We ran CCSD(T)//ωB97X-D3(BJ) on the Mg(NH2) + I channel of gas-phase MgI(NH2) dissociation (remark: not checked against measurements) and found that its BDE at 0 K is 3.49 eV.

We ran PBE0-D3(BJ)//ωB97X-D3(BJ) on the gas-phase dissociation EtCp → C5H4 (SMILES [C]1C=CC=C1) + C2H5 (parent molecule: ethylcyclopentadienyl radical) (remark: not checked against measurements) and found that its BDE at 0 K is 4.34 eV.

We ran CCSD(T)//ωB97X-D3(BJ) on the gas-phase dissociation Me2O → OCH3 + CH3 (parent molecule: dimethyl ether) (remark: not checked against measurements) and found that its BDE at 0 K is 3.53 eV.

When the gas-phase dissociation ZnEt(OMe) → ZnEt + OCH3 is calculated with CCSD(T)//ωB97X-D3(BJ) (remark: not checked against measurements), the BDE at 0 K is 3.83 eV.

When the gas-phase dissociation SiMe3(NC4H8) → SiMe2(NC4H8) + CH3 (ligand: pyrrolidino) is calculated with PBE0-D3(BJ)//ωB97X-D3(BJ) (remark: not checked against measurements), the BDE at 0 K is 3.71 eV.

We ran r2SCAN-D4//ωB97X-D3(BJ) on the gas-phase dissociation AlEtCl2 → AlEtCl + Cl (remark: not checked against measurements) and found that its BDE at 0 K is 5.02 eV.

We ran ωB97M-V//ωB97X-D3(BJ) on the gas-phase dissociation GaF3(CO) → GaF3 + CO (remark: not checked against measurements) and found that its BDE at 0 K is 0.48 eV.

We ran B2GP-PLYP-D3(BJ)//ωB97X-D3(BJ) on the gas-phase dissociation W(O)Me2 → WMe2 + O (remark: not checked against measurements; a ground state's spin is unsure) and found that its BDE at 0 K is 7.86 eV.

We ran r2SCAN-D4//ωB97X-D3(BJ) on the gas-phase dissociation ZnH(iPr) → ZnH + iPr (remark: not checked against measurements) and found that its BDE at 0 K is 2.39 eV.

We ran r2SCAN-D4//ωB97X-D3(BJ) on the loss of one Si atom from Si(NiPr2) to give NiPr2 in the gas phase (remark: not checked against measurements) and found that its BDE at 0 K is 3.73 eV.

We ran CCSD(T)//ωB97X-D3(BJ) on the OsBr + Br channel of gas-phase OsBr2 dissociation (remark: not checked against measurements; includes a large, rough spin-orbit shift) and found that its BDE at 0 K is 3.56 eV.

When the gas-phase dissociation GeCl3(OSiH3) → GeCl2(OSiH3) + Cl is calculated with ωB97M-V//ωB97X-D3(BJ) (remark: not checked against measurements), the BDE at 0 K is 3.88 eV.

When the gas-phase dissociation Ca(allyl)2 → Ca(allyl) + allyl is calculated with B2GP-PLYP-D3(BJ)//ωB97X-D3(BJ) (remark: not checked against measurements), the BDE at 0 K is 2.50 eV.

We ran r2SCAN-D4//ωB97X-D3(BJ) on the gas-phase dissociation SiH2(SMe) → SiH2 + SMe (remark: not checked against measurements) and found that its BDE at 0 K is 3.01 eV.

When the gas-phase dissociation SbH2(OEt) → SbH2 + OEt is calculated with B2GP-PLYP-D3(BJ)//ωB97X-D3(BJ) (remark: not checked against measurements; a structure keeps a stray imaginary mode), the BDE at 0 K is 2.76 eV.

We ran PBE0-D3(BJ)//ωB97X-D3(BJ) on the gas-phase dissociation TeMe(SiH3) → Te(SiH3) + CH3 (remark: not checked against measurements) and found that its BDE at 0 K is 2.19 eV.

We ran PBE0-D3(BJ)//ωB97X-D3(BJ) on the Si(OH)2 + H channel of gas-phase SiH(OH)2 dissociation (remark: not checked against measurements) and found that its BDE at 0 K is 1.80 eV.

When the gas-phase dissociation C2F3 → CF2C + F (parent molecule: trifluorovinyl radical) is calculated with B2GP-PLYP-D3(BJ)//ωB97X-D3(BJ) (remark: not checked against measurements), the BDE at 0 K is 4.49 eV.

When the gas-phase dissociation AlH3(thf) → AlH3 + THF (thf: tetrahydrofuran) is calculated with CCSD(T)//ωB97X-D3(BJ) (remark: not checked against measurements), the BDE at 0 K is 1.09 eV.

When the OsF4 + F channel of gas-phase OsF5 dissociation is calculated with PBE0-D3(BJ)//ωB97X-D3(BJ) (remark: not checked against measurements; a ground state's spin is unsure), the BDE at 0 K is 3.11 eV.

When the gas-phase dissociation Hf(vinyl)4 → Hf(vinyl)3 + C2H3 is calculated with B2GP-PLYP-D3(BJ)//ωB97X-D3(BJ) (remark: not checked against measurements), the BDE at 0 K is 3.80 eV.

When the BHF + Cl channel of gas-phase BHFCl dissociation is calculated with r2SCAN-D4//ωB97X-D3(BJ) (remark: not checked against measurements), the BDE at 0 K is 5.22 eV.

When the gas-phase dissociation VCl2 → VCl + Cl is calculated with PBE0-D3(BJ)//ωB97X-D3(BJ) (remark: not checked against measurements), the BDE at 0 K is 4.71 eV.

We ran CCSD(T)//ωB97X-D3(BJ) on the RhBr + Cl channel of gas-phase RhClBr dissociation (remark: not checked against measurements) and found that its BDE at 0 K is 3.08 eV.